Calculated properties

At the DFT (r2SCAN) level, GeSn₈C (R3m, #160) (under 1.5 GPa) shows a lattice parameter a of 4.332 Å, a c-axis length of 54.07 Å, a ρ of 5.862 g/cm3, a mean nearest-neighbour distance of 2.580 Å, a minimum distance from C to its nearest neighbors of 2.184 Å and a largest C–ligand distance in the first coordination shell of 2.184 Å.

At the rev-vdW-DF2 level, Se₃S₂ (Cc, #9) shows a hole effective mass (harmonic mean over directions) of 1.374 m_0.

According to rVV10, CrCl2 (Cmc21) (remark: not the ground state) has a modulus of rigidity (Hill average) of 10.64 GPa, a polycrystalline Young's modulus (Hill) of 27.56 GPa and an isotropic Poisson ratio (VRH) of 0.295.

According to DFT-PBEsol, V₂Ti₃Si₄ (P2₁/c, #14) (biaxial ε_∥ = +0.75%, (001) plane) has an average volume per atom of 14.3 Å3/atom.